Simulation summary

According to transition-state theory on rev-vdW-DF2//r²SCAN+rVV10, the reaction MoF5* + H2 → MoHF4* + HF on β-Si3N4(0001) with 6.0 OH and 6.0 NH per nm², carrying the product of O-H* + MoF6 → O-MoF5* + HF (in-plane cell area 1.50 nm², pressure of the gas 10 Pa) (remark: not checked against measurements; the slab has a lower form) has a base-10 logarithm of the per-site net rate in s⁻¹ at 150 °C, assuming no competing reactions of -15.1, a base-10 logarithm of the per-site net rate in s⁻¹ at 250 °C, assuming no competing reactions of -11.8, a base-10 logarithm of the per-site net rate in s⁻¹ at 350 °C, assuming no competing reactions of -9.6 and a base-10 logarithm of the per-site net rate in s⁻¹ at 450 °C, assuming no competing reactions of -7.9.

At the r²SCAN with HSE06 band edges level, Co on Sn's site in rutile SnO2 (space group P42/mnm) (remark: less sure for a partly filled d or f shell; the host's gap may be too narrow; this method missed its lab check) shows a donor level (+1/0) above E_v of 0.82 eV, a donor level (+1/0) below E_c of 2.04 eV, an acceptor level (0/−1) above E_v of 2.01 eV and an acceptor level (0/−1) below E_c of 0.84 eV.

At the optB88-vdW//rev-vdW-DF2 level, the surface step Al(Me-amd)(CH3)2(ads) → Al(Me-amd)(CH3)(ads) + CH3(ads) on the Al/Rh termination of RhAl(110) (Me-amd: N,N'-dimethylacetamidinate) (remark: the same calculation in rev-vdW-DF2 missed its lab check) shows a transition-state energy relative to the adsorbed reactant of 0.25 eV and a transition-state level on the energy profile, with the gas-phase reactant as zero of -1.48 eV.

At the ωB97M-V/SMD//B3LYP-D4 level, the fourth transition state in the aqueous cleavage of the Si-N bond of Si(NH2)2(OH)-NHSiH3 (a cluster model of silicon nitride) by acetic acid (3 further explicit waters, etchant at 1 mol/L, associative path; at this point: Si-O forms) shows a Wiberg index of the scissile Si–N bond to the leaving group of 0.73, a charge of the central Si in Knizia's intrinsic atomic orbital scheme of 1.78 e, an IAO charge on the leaving N of -1.18 e and a Wiberg bond index (WBI) for the incipient Si–O bond of 0.12.

At the LAK on r²SCAN geometries level, a Zn atom (bonded to 4 O at 1.92 to 2.00 Å) in a-In–Ga–Zn–O with cation ratio In:Ga:Zn = 1:1:2 (defect-free quenched configuration #5) (remark: such values missed their lab check; a learned potential made the glass) shows a ⁶⁷Zn NMR quadrupolar coupling parameter C_Q of 24.4 MHz.

At the optB88-vdW//rev-vdW-DF2 level, the elementary step C2H5* + * → C2H4* + H* on Cu(111) (remark: the same calculation in rev-vdW-DF2 missed its lab check) shows a transition-state energy relative to the adsorbed reactant of 0.81 eV.

According to r2SCAN meta-GGA, single hydrogen atom at an oxygen vacancy site in amorphous In-Ga-Sn oxide, cation ratio In:Ga:Sn = 4:1:1 (charge state -1, H bonded to two In atoms (1.83 and 1.89 Å), closest O 2.27 Å away from H) (remark: a learned potential made the glass; this method's wavenumbers just missed their lab check) has a frequency of the highest harmonic H mode of 1576 cm-1 and a Bader charge on H of -0.41 e.

According to r²SCAN-D4/SMD//B3LYP-D4, In-As cleavage by aqueous acetic acid in an In(OH)2(H2O)-AsH2 cluster representing InAs (explicit solvation by 3 extra H2O, etchant conc. 1 M, alternate mechanism to the lowest found, via initial addition of the new ligand to the metal) (remark: this method missed its lab check; the vibrations don't confirm a saddle; the metal has fewer neighbors than in many solids, so may react far more easily than its film; the metal may hold too few waters; ωB97M-V's barriers on metals are below measured ones) has a Gibbs free energy barrier at 25 °C (largest rise from the reactants or any preceding minimum) of 94.7 kJ/mol.

According to HSE06 hybrid DFT, a sodium-for-aluminum substitution (NaAl) in wurtzite aluminum nitride has an emission FWHM at room temperature for electron capture in charge state -1 of 0.62 eV.

According to r²SCAN+rVV10, initially bare monoclinic HfO2(-111), after replacing 0.8 O per nm² by 2 Cl each (1.31 nm² cell) has a vacuum level offset between the modified and unmodified surfaces (modified minus unmodified), referenced to the bulk-like region of the slab of 0.33 eV.

According to HSE06 hybrid DFT, interstitial hydrogen near the interface of a pseudomorphic Si0.75Ge0.25 layer on Si(001) (1.3 Å deep in the Si from interface 1, bonds to 2 Si at charge +1 vs. 1 Si at charge -1) (remark: one site in one model; shallow levels aren't counted) has a stable charge state q at E_F = E_V (Si0.75Ge0.25) of 1 e and a lowest-energy charge state with the Fermi level at the Si0.75Ge0.25 CBM of -1 e.

According to RPBE, off-center substitutional H at the Ni site in Al3Ni2 (space group P-3m1, trigonal) (remark: not checked against measurements) has a ΔE_f relative to the most stable H site (Ni-rich limit set by E_f = 0 for a native defect) of 0.95 eV, a ΔE_f relative to the most stable H site (Al-rich limit set by E_f = 0 for a native defect) of 0.05 eV and a ΔE_f relative to the most stable H site (midpoint chemical potentials) of 0.50 eV.

According to r²SCAN on r²SCAN+rVV10 geometries, a C atom (bonded to H and 2 C, and to 2 Rh of the surface) of intact adsorbed Ru(EtCp)2 on bare Rh(111) slab (coverage = 1.01/nm2) (remark: partly dissociated, with a bond stretched by over 18%) has a net Bader charge of the carbon atom in the ground state of -0.23 e, a final-state Bader charge of C, including the core-hole charge of -1.15 e and an extra electrons in the adsorbate's Bader volumes with the core hole relative to the ground state (overestimate of charge transfer) of 0.91.

According to r²SCAN+rVV10, single Cu atom on freestanding pristine monolayer 1T-ZrS2 (at the relaxed adatom position) (remark: this method missed its lab check) has a magnitude of z relative to the sheet midplane of 1.91 Å.

At the ωB97M-V/SMD//B3LYP-D4 with no outer waters level, [In(H2O)6]3+ + C4H13N3 = [In(C4H13N3)(H2O)3]3+ + 3 H2O (aqueous) (ligand, in any protonation state: diethylenetriamine) (remark: this method missed its lab check; the method's mean absolute error on like measurements is 8.1 log units) shows a common logarithm of the equilibrium binding constant at 25 °C of 25.8 and a standard free energy of reaction (ΔG°_r, 25 °C) of -147.1 kJ/mol.

According to one-shot HSE06 on r²SCAN+rVV10 orbitals and geometries, a polar o-phase (Pca21) ZrO2 (110) film with 5 layers of metal ions and vacuum on both sides (polar c axis, bare surfaces) (remark: this method missed its lab check; the k-mesh can miss a band edge) has an ionisation potential from the bulk valence band maximum at the higher-vacuum-level face of 6.97 eV and an ionization energy (IE) from the bulk VBM to the lower of the two faces' vacuum levels of 6.85 eV.

According to r2SCAN meta-GGA, a freestanding (001) thin film (t = 0.21 nm) of titanium disilicide (space group Fddd, orthorhombic) (1-atomic-layer slab, current parallel to [100] at 300 K, shortest axis a, longest axis c) (remark: not checked against measurements; magnetic here, unlike the bulk, perhaps spuriously) has a ballistic conductance per unit width G/W of 2.90 G₀/nm, a ballistic conductance normalised to cross-sectional area of 1.06 ×10¹⁵ S/m², a bulk-normalized ballistic conductance per area of 1.58, a ratio of electrical conductivity to that of the bulk for a common constant relaxation time of 1.94 and a G↑/(G↑ + G↓) in the ballistic limit (↑ = majority spin) of 31 %.

According to optB88-vdW//r²SCAN+rVV10, the reaction SiH2Cl2 → SiH2Cl* + Cl* on a-Al2O3 with an OH site density of 7.2 sites/nm² (in-plane cell area 1.11 nm²) (remark: r2SCAN+rVV10 missed its lab check on barriers; one patch of a glass that a learned potential made; other bonds change too; the slab has a lower form) has an apparent barrier (transition state vs. separated reactants) of -0.56 eV.

According to HSE06 hybrid DFT, polar orthorhombic (Pca21) ZrO2 with In on 6.25% of the cation sites and Nb on 6.25% of the cation sites (stress-free, one Zr28In2Nb2O64 SQS, monodomain, 1 = long axis, 3 = polarization direction with fluorite as the nonpolar reference) (remark: not checked against measurements) has a d33 piezoelectric coefficient of -1.7 pm/V, a d31 piezoelectric coefficient of -7.2 pm/V, a d32 piezoelectric coefficient of -2.2 pm/V, a d15 piezoelectric coefficient of -5.2 pm/V, a d24 piezoelectric coefficient of 7.7 pm/V and a d33,f piezo coefficient of a clamped thin film (c-axis direction) of -4.01 pm/V.

According to transition-state theory on r²SCAN+rVV10, the reaction Ta-O + H2O → Ta-OH + H-O of one molecule with one Ta-O bond in Ta2O5 in non-crystalline form (for one representative 1.81 Å Ta–O bond, attacked Ta coordinated by 5 O, leaving O by 2 Ta, Ta–O–Ta angle 141°) (remark: not checked against measurements; a learned potential made the glass; other bonds change too; the search is unsure in glasses with a metal; includes the molecule's move from another atom, where it may react more easily; the attacked bond doesn't fully break; no tunnelling or back reaction) has a base-10 logarithm of the unimolecular rate constant in s⁻¹ for reaction of the pre-reactive complex at 400 °C of 4.5 and a base-10 logarithm of the unimolecular rate constant in s⁻¹ for reaction of the pre-reactive complex at 900 °C of 8.4.

At the r2SCAN meta-GGA level, Cl_W at the (103)[010] symmetric tilt grain boundary in C11b WSi2 (solute swapped for a W atom 1.5 Å from the plane of the boundary, one per 1.00 nm² of boundary area) (remark: not checked against measurements) shows a segregation energy relative to a substitutional site in bulk WSi2 (negative = favorable segregation) of -1.32 eV.

At the r²SCAN+rVV10//rev-vdW-DF2 level, MoI2 on Mo(110) with 10.7 preadsorbed N atoms per nm² (slab cell with a surface area of 1.12 nm²) (remark: the same calculation in rev-vdW-DF2 missed its lab check on clean surfaces; the surface itself rearranges; a bond is so stretched that an adsorbate may be little more than its pieces; an adsorbed state may be short-lived; the layer has a lower arrangement that the search missed) shows a change in adsorption energy relative to the clean surface (positive = weaker binding) of 0.88 eV.

At the transition-state theory on r²SCAN+rVV10 level, the reaction [C5H13O2Si]* + Mo(CO)6 → [C5H13O2Si]Mo(CO)5* + CO at a full inhibitor layer of trimethoxy(propyl)silane (bound by Si(nPr)(OMe)3 + H* → SiC5H13O2* + CH4O; 2.8 per nm²), less one molecule per cell, on a-SiO2 with an OH site density of 4.1 sites/nm² (in-plane cell area 1.45 nm², pressure of the gas 10 Pa) (remark: not checked against measurements; one patch of a glass that a learned potential made; the slab has a lower form; with estimated vibrations) shows a base-10 logarithm of the per-site net rate in s⁻¹ at 150 °C, assuming no competing reactions of -12.1, a base-10 logarithm of the per-site net rate in s⁻¹ at 250 °C, assuming no competing reactions of -10.0 and a base-10 logarithm of the per-site net rate in s⁻¹ at 350 °C, assuming no competing reactions of -8.5.

At the DD-PBE0 level, O_i in a-In-Ga-O (In:Ga = 3:1) (at a site where it rests at charge 0 as a peroxide ion, with O bonded to In at 2.16 Å, In at 2.25 Å, In at 2.45 Å, and O bonded to Ga at 2.01 Å, In at 2.10 Å, Fermi level at the conduction band minimum, against ½O2) (remark: a learned potential made the glass; not checked against measurements, and a related check on crystals missed; a single hole may be bound too weakly; one site in one model; a lower form of another sort isn't counted) shows a defect formation energy, q = -1 of 0.63 eV.